NaLi2MoO4 (space group P-42c) by CHGNet 0.3.0 (machine-learned potential) (remark: doubtful: it relaxed to a cell whose proportions differ from the given one's by over 8%) → cell volume per atom 12.9 Å3/atom
SrZrSe3 (space group Pnma) by r²SCAN → enthalpy of formation -1.89 eV atom⁻¹
Y₂IrPd₃ (space group R3̄m) by HISS → calculated energy gap 0.00 eV
LaCdPS (space group R-3m) by GGA-PBEsol → cell volume per atom 24.0 Å3/atom
Ca₃PbSn₂O₉ (space group P3̄m1) by optPBE-vdW → hole effective mass m_h* harmonically averaged over directions 1.162 m_e
Pd₃In₄ (space group R3̄m) by SCAN → density of states within about 0.2 eV of the Fermi energy 0.404 states/eV per atom
VOCl, sheet by GGA-PBEsol → E_vac − E_F 5.20 eV
Al₂SSe₂ (space group P3̄m1) by r²SCAN+D3(BJ) → calculated density 3.948 g/cm^3, average nearest-neighbor distance ⟨d_NN⟩ 2.462 Å, unit cell dimension a 3.594 Å, avg. NN distance at the Al site (6 neighbors) 2.535 Å
PbTe (space group P6₃/mmc), +2% strain applied along the [0001] axis by HSE → unit cell dimension a 4.495 Å, cell length c 8.071 Å, calculated density 7.872 g/cm^3, average nearest-neighbor distance ⟨d_NN⟩ 3.287 Å, min. Te–1NN distance 3.287 Å, longest Te bond length in the first coordination shell 3.287 Å; vs measured: unstrained PbTe (Fm-3m): density 8.16 g/cm³ (300 K)
Mn₂Ta₂CSi₂ (space group I4/mmm) by GGA-PBEsol → cell volume per atom 12.5 Å3/atom
Pd7Li3 (space group C2/m) by PET-OMat-S (machine-learned potential) → lowest ω_opt(Γ) (< 0 if imaginary) 53.08 cm^-1
ScZrNO2 (space group I212121), at 8 GPa by PET-OMat-S (machine-learned potential) → cell volume per atom 12.2 Å3/atom